compound	symmetry	case	theory	remark	result
α-Al2O3	R-3c	Cu on Al's site, charge -2, Cu relaxed off the site, no free-carrier scattering, averaged over directions	r2SCAN + T-matrix and Boltzmann transport	this method missed its lab check on dopants that give free carriers; the defect's scattering is probably a little low; may not be converged in the phonon mesh	kL (300 K, defect conc. 1e17 cm⁻³) 39.5 W/m-K; κph (T = 300 K, n_def = 1 × 10¹⁸ cm⁻³) 39.3 W/m-K; κ_lat(300 K) at a defect concentration of 1×10¹⁹ cm⁻³ 37.5 W/m-K; lattice thermal conductivity κL (300 K, 1e20 defects/cm³) 28.4 W/m-K; lattice thermal conductivity κL (300 K, 1e21 defects/cm³) 13.6 W/m-K
tin cluster containing 3 atoms, supported on ruthenium(0001)	-	minimum-energy configuration found, non-reacted with the surface	RPBE	the same calculation in r2SCAN+rVV10 missed its lab check	energy gain per atom on clustering of isolated adatoms (positive if clustering is favourable) 0.12 eV; dissociation energy for loss of one atom as an isolated adatom 0.22 eV; E_bind per atom, free-atom reference (positive = stable) 3.99 eV
first intermediate in the aqueous cleavage of the Si-N bond of Si(OH)2-NH in the ring Si(OH)2NH(SiH2NH)3 (a cluster model of silicon nitride) by water	-	3 further explicit waters, in pure water, associative path; at this point: adduct	B3LYP-D4/C-PCM	-	length of the Si–N bond to the leaving group 1.737 Å
cyclo[CH(O)CH₂CH₂CHCHCH]* + O* → cyclo[CH(O)CH₂CHCHCHCH]* + OH* on Mo(110)	-	-	harmonic transition-state theory on rev-vdW-DF2	this method missed its lab check on barriers	log10(kf/s⁻¹) at 200 °C, per site at unit coverages -1.3; log10(kf/s⁻¹) at 300 °C, per site at unit coverages 1.1; log10(kf/s⁻¹) at 400 °C, per site at unit coverages 2.9; 300 °C reverse rate constant per site at unit coverages, log10(k/s⁻¹) 5.9
aqueous [Au(NH3)2(H2O)2]³⁺	-	square planar, singlet	B3LYP-D4/C-PCM with 12 explicit outer waters	a structure keeps a stray imaginary mode	Au–NH₃ distance (mean) 2.021 Å; mean Au–O(H2O) bond length 2.032 Å; number of solute–outer water hydrogen bonds with the solute as donor 9; no. of H-bonds accepted from outer H₂O 0.00
NH₂/NH-terminated a-Si₃N₄ (4.3 NH₂ nm⁻², 4.3 NH nm⁻²)	-	etch step (*N)2(*NH)SiF + H2O(g) → (*N)(*NH)SiF(OH) + *NH (H2O breaking the Si-N back bond (to *N)), reacting Si: initial d(Si-F) = 1.61 Å, d(Si-N) = 1.70, 1.78, 1.82 Å, 1.82 Å bond broken, 1.16 nm² supercell	HSE06-D3(BJ)//r2SCAN+rVV10	one patch of a glass that a learned potential made; one site of one small amorphous model; the surface is metastable, as it has a lower form	calculated band gap of the thin slab before the reaction step, including surface states 4.58 eV; energy of the highest occupied state of the initial slab, referenced to vacuum -5.38 eV; E_LUMO − E_vac of the slab before reaction -0.80 eV; calculated gap between the highest occupied and lowest unoccupied levels of the thin slab at the TS, including surface states 4.53 eV
amorphous In-Ga-Zn oxide (In:Ga:Zn = 1:3:2)	-	O atom (bonded to 2 In and 2 Ga; 3.28 Å from the defect) at interstitial H (charge -1; as a hydroxyl; nearest metals Ga at 2.4 Å, Zn at 2.7 Å, Ga at 2.9 Å, In at 3.1 Å and In at 3.2 Å)	HSE06 on r2SCAN geometries	such values missed their lab check; a learned potential made the glass; metals trap two of the electrons, and in HSE06 such forms are almost never as stable as charge +1; includes a lasting rearrangement of the glass	¹⁷O C_Q -2.11 MHz
H-containing amorphous SiBCN (8 at.% H, simulated as Si₂₈B₂₄N₅₄C₈H₁₀)	-	reaction B-C + NH3 → B-NH2 + H-C of one molecule with one B-C bond, one representative bond, d(B–C) = 1.62 Å, attacked B bound to 2 N + 1 C, leaving C to 3 B + 1 Si, angles to the bond at C = 104°, 113°, 133°	r2SCAN+rVV10	the glass is a bond-switching model; other bonds change too; this glass's gap and easiest reactions may be those of defects	ZPVE contribution to the reactant-complex energy (w.r.t. the infinitely separated molecule and glass) 0.16 eV
aqueous [Cu(NO3)2(H2O)4]	-	octahedral, doublet, ligand bound by 2 O; ligand, in any protonation state: nitrate	ωB97M-V/SMD//B3LYP-D4 with no outer waters	-	HOMO energy -10.490 eV; LUMO energy level (E_LUMO, potentially a diffuse state) -1.036 eV; continuum-model energy of solvation -130.2 kJ/mol; molecular dipole moment 0.02 D
m-ZrO₂(-111) hydroxylated with 4.5 bridging OH nm⁻²	-	reaction O-H* + MoCl5 → O-MoCl4* + HCl at a full inhibitor layer of aniline (bound by aniline + OH* → C6H6N* + H2O; 2.3 per nm²), lateral cell area: 1.33 nm²	r2SCAN+rVV10	not checked against measurements; from a constrained structure, not a true saddle	ETS relative to the separated reactants -0.83 eV; activation energy from the adsorbed state 1.31 eV; inhibitor-induced shift in transition-state energy (inhibited minus uninhibited surface, each at its best site) 1.26 eV
pristine wurtzite ZnO(10-10)	-	reaction Zn* + BF3(g) → [1 B in Zn's place, with 1 F adsorbed]* + ZnF2(g) at a top Zn atom (originally bonded to 3 O), lateral cell area of 1.34 nm²	r2SCAN+rVV10	not checked against measurements	energy of reaction for the conversion 0.82 eV
clean (110) facet of W	-	reaction HfCl4 → HfCl3* + Cl* at a full inhibitor layer of pentanenitrile (bound by BuCN → C5H8N* + ½ H2; 2.7 per nm²), 1.48 nm² supercell, gas pressure 10 Pa	transition-state theory on optB88-vdW//r2SCAN+rVV10	not checked against measurements; from a constrained structure, not a true saddle; the top may be a constrained point on the way into the layer; with estimated vibrations	Arrhenius activation energy at 250 °C, relative to the adsorbed state 0.36 eV; log10 of the rate constant from the adsorbed state in s⁻¹ at 250 °C 8.6; log10(k_rev/s⁻¹) at 250 °C 8.2; log10 of the site-normalized forward reaction rate in s⁻¹ at 250 °C, treating the reaction as irreversible -0.2